Computed values

O₁₁U₄ (C2/m, no. 12) by r²SCAN+U → bulk modulus 142 GPa